HSE06 ΔSCF on r²SCAN+rVV10 geometries gives a surface Hf atom (bonded to 6 O, and to F of the adsorbate; 1.2 Å below the adsorbate-free surface's top heavy atom) beside intact adsorbed hexafluorobutadiene on clean monoclinic HfO2(001) surface (coverage 0.95 per nm²) (remark: its lab check passed, but had no case like this; the surface is metastable, as it has a lower form; its calibration, in a metal, may not carry over; at best metastable, as a reacted form is lower; a bond of the surface opens; less sure for a transition metal in a compound) a binding energy Eb of the hafnium 4f7/2 level with respect to the vacuum level of the surface without adsorbates (calibrated to one measured line) of 22.39 eV.